First-principles data

According to r2SCAN+rVV10, an Al(111) coating on KCl(001) (remark: this method failed a lab check: a work of adhesion's change between two substrates) has a work of separation of 0.24 J/m², a work of adhesion (at most twice the metal's surface energy) of 0.24 J/m² and a contact angle of 140 degrees.
According to HSE06 + SOC, the interface of GaSb with InAs0.5625Sb0.4375, strained to InAs (110) has an electron barrier from the first layer into the second of -0.648 eV, a hole barrier from the first layer into the second of 0.115 eV, a calculated first layer's gap of 0.619 eV and a calculated second layer's gap of 0.086 eV.
According to r2SCAN+rVV10, La2SiO5(10-1) with a CuTe(001) overlayer (remark: this method failed a lab check: work of separation) has a work of separation of 0.34 J/m².
According to r2SCAN with hybrid band edges, the GaN/a-Sc0.6Tm0.4O1.09N0.27 interface (remark: a learned potential made the glass; 4f levels left out) has a hole barrier of -0.206 eV.
At the r2SCAN+rVV10 with HSE06 band edges level, the MgSiAs2(110)/AgAlS2(110) heterointerface, coincidence cell 2 (remark: this method missed its lab check) shows a valence offset (film less substrate) of 1.34 eV and a conduction offset (film less substrate) of -0.09 eV.
At the r2SCAN+rVV10 level, Li3P(10-10) with a MoSe2(0001) overlayer shows a work of separation of 0.33 J/m², a shortest distance across of 2.65 Å and an interface dipole of 1.21 eV.
According to r2SCAN+rVV10, CuPd(110) on VB(111) (CrB structure) has a work of separation of 4.10 J/m², a work of adhesion (at most twice the metal's surface energy) of 3.90 J/m², a contact angle of 0 degrees and a spacing of 1.74 Å.
At the r2SCAN+rVV10 with HSE06 band edges level, a Ru(0001) coating on rutile-structured GeO2(100) shows an electron barrier of 0.83 eV.
At the r2SCAN+rVV10 with HSE06 band edges level, P2/c ZnWO4(110) on Fd-3m C(100) shows a valence offset (film less substrate) of -2.66 eV and a conduction offset (film less substrate) of -3.62 eV.
At the r2SCAN+rVV10 level, Sc4C3(100) with a ferroelectric orthorhombic ZrO2(100) overlayer shows a shortest distance across of 2.01 Å.
At the r2SCAN level, In in place of Si at the interface of CoSi(001) on Si(001) (0.67×10¹⁴ per cm²) (remark: the contact is strongly strained; the reference site may not be converged; an idealized interface; this method failed its lab check) shows a segregation energy (from the interior of Si) of -1.56 eV and a segregation energy (from the interior of CoSi) of -3.12 eV.
According to r2SCAN+rVV10, Zr2InN(0001) with a Cr2AlC(0001) overlayer has a work of separation of 4.91 J/m², a shortest distance across of 2.65 Å and a contact potential of 0.12 eV.